formula  symmetry  theory  remark  energy of formation [eV/atom]
Zr₄SeS₇  #160  PET-OMAD-S (machine-learned potential)  -  -1.55
Fe₂Hf₃Si₄  #12  PBEsol  -  -0.79
Sr₂P  #227  MACE-MPA-0 (machine-learned potential)  -  -0.86
Sr3Ca3Sn2Si  P-62c  PET-MAD-S 1.6 (machine-learned potential)  -  -0.68
Y3Sc2AlIn2N8  P2/m  r2SCAN  -  -1.36
PdAg₄Sn  #12  r2SCAN  -  -0.07
HfPt₃Pd₄  #71  r2SCAN+SOC  doubtful: it includes the strain energy of another functional's geometry  -0.57
Zr₂PdAl  #123  r2SCAN  -  -0.56